DFT results

DFT (PBEsol) run on Sc2FePd (P4/mmm) finished: bulk modulus B0 = 130 GPa
DFT (PBEsol) run on zincblende BeS, +2% uniaxial strain along [110], other dimensions held finished: total energy per atom referenced to zero strain = 3.262 meV/atom, uniaxial normal stress (compression negative) = 3.688 GPa